PBEsol+DMFT run on tetragonal GeLaPRu₂ in I4mm, no. 107, +2% (001) biaxial strain finished: largest lasting moment of a d shell in the paramagnet = 0.039 μB, largest instantaneous moment of a d shell = 1.461 μB, mass enhancement of the quasiparticles = 1.071